monoclinic ZrO2 in P2_1/c, pair made of interstitial hydrogen and interstitial hydrogen (H_{i}–H_{i}), q = 0 / r2SCAN / Q_Zr (Bader, single atom at r = 2.8 Å from the defect centre): 2.66 e / Q_O (Bader, single atom at r = 2.9 Å from the defect centre): -1.36 e / Q_Zr (Bader, single atom at r = 3.0 Å from the defect centre): 2.65 e / Q_O (Bader, single atom at r = 3.2 Å from the defect centre): -1.36 e / mean QTAIM charge q(Zr) of 2 atoms 3.2 Å from the centre of the defect: 2.66 e / Q_Zr (Bader, single atom at r = 3.7 Å from the defect centre): 2.65 e